Task: estimate the r2SCAN result for the vacancy Frank partial in carborundum in P6$_{3}$mc (4H polytype, Burgers vector 1/4[0001], line along ⟨11-20⟩, fault plane (0001), lowest core structure found, dipole array with cores 16 Å apart) (remark: not checked against measurements).
Answer: shortest Si–C bond at the C dislocation core 1.79 Å, longest Si–C bond length in the C dislocation core 2.08 Å, d$_{min}$(C-C) at the C core 1.64 Å and largest C–C bond distance at the C core 1.66 Å